Computed values

With r2SCAN, we obtain for a free-standing 1.75 nm thick (100) film of CoSi (P213) (32 atomic layers, both faces Co/Si-terminated and cut 0.87 Å above the next Co/Si layer, with 5.2 H atoms/nm² adsorbed in an ordered layer on the top face) (remark: magnetic here, unlike the bulk, perhaps spuriously) a H height above the topmost atom of the film of 1.12 angstrom, a minimum distance between adsorbed H and its nearest Si neighbor of 1.66 angstrom and a minimum distance between adsorbed H and its nearest Co neighbor of 1.68 angstrom.

Calculations on a free-standing 1.19 nm thick (0001) film of Co (P63/mmc) (6 atomic layers, with 9.6 H atoms/nm² adsorbed in an ordered layer on the top face) with PBEsol yield a H height above the topmost atom of the film of 0.94 angstrom and a minimum distance between adsorbed H and its nearest Co neighbor of 1.69 angstrom.